Nd3Si2O8Cl (space group Pnma) was studied in DFT-r2SCAN, where its average Bader charge of Nd equals 2.27 e, its average Bader charge of Si equals 3.30 e, its average Bader charge of O equals -1.58 e and its average Bader charge of Cl equals -0.78 e.
YPo (space group Fm-3m) was studied in r2SCAN+rVV10, where its average Bader charge of Y equals 1.56 e and its average Bader charge of Po equals -1.56 e.
Within r2SCAN+U, K3Ca2MoO6 (space group C2/m) is found to have an average Bader charge of K of 0.81 e, an average Bader charge of Ca of 1.55 e, an average Bader charge of Mo of 2.59 e and an average Bader charge of O of -1.35 e.
BaSbF7 (space group P21/c) was studied in DFT-r2SCAN, where its average Bader charge of Ba equals 1.75 e, its average Bader charge of Sb equals 3.40 e and its average Bader charge of F equals -0.74 e.
Within DFT-r2SCAN, CaHf2ZrN4 (space group Imma) is found to have an average Bader charge of Ca of 1.36 e, an average Bader charge of Hf of 2.21 e, an average Bader charge of Zr of 1.99 e and an average Bader charge of N of -1.94 e.
Within DFT-r2SCAN, Fr3CrH6 (space group Fm-3m) is found to have an average Bader charge of Fr of 0.80 e, an average Bader charge of Cr of 1.26 e and an average Bader charge of H of -0.61 e.
CsAuF6 (cesium hexafluoroaurate(V)) (space group R-3) was studied in DFT-r2SCAN, where its average Bader charge of Cs equals 0.97 e, its average Bader charge of Au equals 2.21 e and its average Bader charge of F equals -0.53 e.
Cs2PdF4 (space group P4/mmm) was studied in DFT-r2SCAN, where its average Bader charge of Cs equals 0.92 e, its average Bader charge of Pd equals 1.03 e and its average Bader charge of F equals -0.72 e.
Within r2SCAN+rVV10, C16H14F6N4O6S2Te2 (space group P-1) is found to have an average Bader charge of F of -0.67 e.
Within DFT-r2SCAN, Ba3AlF9 (space group Pnma) is found to have an average Bader charge of Ba of 1.74 e, an average Bader charge of Al of 2.63 e and an average Bader charge of F of -0.87 e.
Within r2SCAN+rVV10, C10H22Cl4Se2Sn (space group C2/c) is found to have an average Bader charge of Sn of 1.90 e, an average Bader charge of C of -0.07 e, an average Bader charge of H of 0.04 e, an average Bader charge of Se of 0.20 e and an average Bader charge of Cl of -0.62 e.
Co25Si9 (space group P-3) was studied in DFT-r2SCAN, where its average Bader charge of Co equals -0.12 e and its average Bader charge of Si equals 0.33 e.